HSE06 with spin-orbit coupling where it matters, over all directions predicts that TiO(SO₄) (Pnma, #62) has an effective mass of electrons of 1.22 m_0.

HSE06 with spin-orbit coupling where it matters, over all directions predicts that Mg₁₄HgFeSi₈O₃₂ (P1̄, #2) (carriers: electrons) (remark: without spin-orbit coupling) has an effective mass of electrons of 0.75 m_0.

r2SCAN+rVV10 predicts that ZnSbO₂Cl (P2₁/m, #11) has an effective mass of electrons of 0.67 m_0.

HSE06 with spin-orbit coupling where it matters, over all directions predicts that AgCSO₃F₃ (R3̄, #148) (carriers: electrons) has an effective mass of electrons of 1.20 m_0.